DFT results

crystal, symmetry, system, theory, remark, result
tetragonal RhPt2Zn3, "P4/mmm, no. 123", -, r2SCAN+SOC, -, average volume per atom 13.8 Å3/atom
tetragonal Fe4Co3Pd, "I4/mmm, no. 139", -, PBEsol+SOC, -, average DOS within approximately ±0.2 eV of the Fermi level 0.792 states/eV per atom; largest local magnetic moment (spin contribution) 2.715 μB; largest magnitude of the atomic orbital moment μL 0.072 μB
CsAgTeCl6, P312, "(11-20) surface, 6.9 Å film", LDA, -, ionization potential (IP) 6.66 eV
Nb2V3Al, P63/mmc, -, PET-MAD-S 1.6 (machine-learned potential), -, min. optical phonon freq. at Γ (imag. as negative) 98.71 cm^-1
trigonal Ni9Hf4Ti5, "P31m, no. 157", -, r²SCAN, -, "average DOS within approximately ±0.4 eV of the Fermi level 0.763 states/eV per atom; spin polarization around the Fermi energy 18.37 %; largest local magnetic moment (spin contribution) 0.452 μB; energy of mixing ΔE_mix (reference states: NiTi and NiHf, both in space group P31m) -3.702 meV/atom"
Pb3SnS4, P21/m, "neutral S vacancy (next to 5 Pb and 1 Sn), 32-atom cell, from the pure elements", LDA, doubtful: it includes the strain energy of another functional's geometry, formation energy E_f 2.85 eV
trigonal ScCoZn, "P31m, no. 157", "neutral vacant Sc site, 27-atom supercell", r²SCAN, -, average DOS within approximately ±0.4 eV of the Fermi level 0.666 states/eV per atom; spin polarization around the Fermi energy -20.14 %; net spin magnetization integrated over the cell 7.679 μB; largest local magnetic moment (spin contribution) 1.772 μB
monoclinic FeAsO4, P21/c, "(010) surface, 12.2 Å film", r²SCAN, not the ground state, electron affinity χ 5.67 eV